## BST50 [Imm2, No. 44]
PET-MAD-S 1.6 (machine-learned potential) results
ΔE_mix vs. Amm2 BaTiO3 and Amm2 SrTiO3: 9.441 meV/atom